PtSi (Pnma), freestanding 0.6 nm thick membrane with (001) surface orientation, made, 8-atomic-layer slab, both surfaces Si-terminated, unrelaxed spacing of 0.66 Å to the subsurface Pt layer, T = 300 K, transport along [100] by RPBE on rescaled r²SCAN geometries (remark: not checked against measurements) => ballistic conductance per unit width G/W 3.46 G₀/nm, Sharvin conductance per unit cross section G_Sh/A 0.445 ×10¹⁵ S/m², area-normalized ballistic conductance relative to bulk 1.03, CRTA conductivity divided by the bulk value at identical τ 0.552
NiSi (Pnma), freestanding 0.83 nm thick membrane with (010) surface orientation, made, d = 5 ML, current parallel to [100], T = 300 K by RPBE on rescaled r²SCAN geometries (remark: not checked against measurements) => ballistic conductance per unit width G/W 5.38 G₀/nm, Sharvin conductance per unit cross section G_Sh/A 0.492 ×10¹⁵ S/m², area-normalized ballistic conductance relative to bulk 0.772, CRTA conductivity divided by the bulk value at identical τ 0.463
Al (Fm-3m), freestanding 0.46 nm thick membrane with (111) surface orientation, made, d = 2 ML, current parallel to [1-21], T = 300 K by r2SCAN (remark: not checked against measurements) => ballistic conductance per unit width at E − E_F = -0.2 eV 10.1 G₀/nm, ballistic conductance per unit width at E − E_F = -0.1 eV 10.4 G₀/nm, ballistic conductance per unit width at E − E_F = +0.1 eV 10.3 G₀/nm, ballistic conductance per unit width at E − E_F = +0.2 eV 9.61 G₀/nm
IrAl (Pm-3m), freestanding 0.64 nm thick membrane with (110) surface orientation, made, d = 3 ML, current parallel to [001], T = 300 K by RPBE on rescaled r²SCAN geometries (remark: not checked against measurements) => ballistic conductance per unit width G/W 8.64 G₀/nm, Sharvin conductance per unit cross section G_Sh/A 1.04 ×10¹⁵ S/m², area-normalized ballistic conductance relative to bulk 3.02, CRTA conductivity divided by the bulk value at identical τ 2.52